Calculated properties

Calculations on the H-Mg pair (H_i–Mg_Al) in AlN (aluminum nitride) (charge 0, atom: N with 3 Al at 1.84 to 1.85 Å and 1 Mg at 2.01 Å, 2.0 Å from the defect) with r2SCAN ΔSCF (remark: such values missed their lab check) yield a N 1s core-level shift relative to the perfect crystal of -0.66 eV, an initial-state contribution to the N 1s core-level shift relative to the perfect crystal of -0.65 eV and a final-state contribution to the N 1s core-level shift relative to the perfect crystal of -0.01 eV. With LAK on r2SCAN geometries, we obtain for Si3Ge (P-4m2) with Ga on 6.25% of the Ge sites (7.5×10²⁰ cm⁻³) (ordered alloy, periodic array of neutral dopants, at the undoped r2SCAN lattice, no spin-orbit coupling) (remark: the same calculation in HSE06 missed its lab check) a c-axis optical effective mass of the pure host with the Fermi level rigidly shifted to give the same hole density of 0.359 mₑ and a Drude optical mass transverse to c for the rigid valence bands of the undoped host with the same number of holes of 0.358 mₑ. Calculations on Al2O3 (alumina) (R-3c) (corundum-type structure, in shear on (01-12) along [01-1-1], other stresses relaxed) with r2SCAN yield a relative volume change at 21% shear strain of 0.1 %, a relative volume change at 24.5% shear strain of 0.4 % and a relative volume change at 28% shear strain of 1.6 %. Calculations on F impurity at the Σ9 (221)[1-10] symmetric tilt grain boundary in face-centered cubic Rh (one solute atom per 0.87 nm²) with RPBE (remark: the same calculation in r2SCAN missed its lab check) yield a segregation energy at the most stable site, relative to a substitutional site in bulk Rh (negative = favorable segregation) of -1.15 eV. Calculations on W(NtBu)2(NMe2)2 adsorbed on amorphous InGaZnO4 with 6.9 OH per nm² (coverage 0.43 per nm², intact) with RPBE-D3//r2SCAN+rVV10 (remark: not checked against measurements; partly dissociated, with a bond stretched by over 18%; one small patch, and a learned potential made the glass; the surface is metastable, as it has a lower form; a bond of the surface opens) yield an E_ad (negative values indicate attraction to the surface) of -2.03 eV. Calculations on the reaction N-H* + GeH4 → N-GeH3* + H2 on amorphous Si3N4 surface with 4.3 NH2 nm⁻² and 4.3 NH nm⁻² (1.16 nm² cell, gas at 10 Pa) with transition-state theory on HSE06-D3(BJ)//r2SCAN+rVV10 (remark: r2SCAN+rVV10 missed its lab check on sticking probabilities; its edge-sharing tetrahedra may be unusually reactive; one patch of a glass that a learned potential made; the slab has a lower form) yield an Arrhenius activation energy referenced to the adsorbed state at 250 °C of 1.84 eV, a common logarithm of the forward reaction rate coefficient (per second, from the adsorbed state) at 250 °C of -6.5, a common logarithm of the rate coefficient for the reverse process (per second) at 250 °C of -5.8 and a log10 of the reactive sticking coefficient at 250 °C of -17.8. With r2SCAN + transition-state theory with r2SCAN vibrations, we obtain for the adatom in the Mo/bcc-Mo(111) system (ideal cut) (remark: this method missed its lab check; this ideal face wouldn't be stable in equilibrium) a log10 of the single-defect diffusivity in cm² s⁻¹ at 300 °C of -19.6. Calculations on the etch step (*Si)GeH3 → *SiH + GeH2(g) (GeH2 leaving; once the site has reacted with 2 H2) on Si0.5Ge0.5(100)-(2×1):H (one H per dimer atom) (at the Ge that starts bonded to H at 1.53, H at 1.53, H at 1.54 and Si at 2.39 Å, whose 1.53 Å bond breaks, whose 2.39 Å bond breaks, 1.22 nm² cell) with r2SCAN+rVV10 (remark: one random arrangement of the alloy; the saddle covers only part of the step) yield a Si-H distance at the transition state (a bond that the reaction forms) of 1.82 Å, a scissile Ge–H bond length in the transition structure of 1.72 Å, a scissile Ge–Si bond length in the transition structure of 2.41 Å and a transition-state imaginary frequency ν‡ (lower limit) of 317 cm^-1.